formula; space group; theory; formation energy [eV per atom]
SrBaNaO6I; F-43m; PBEsol; -1.9
Mo3SnSe8; R-3; r2SCAN; -0.3
WVN; P3m1; MACE-MPA-0 (machine-learned potential); -0.5
GaRuSr; P4/nmm; PBEsol; -0.3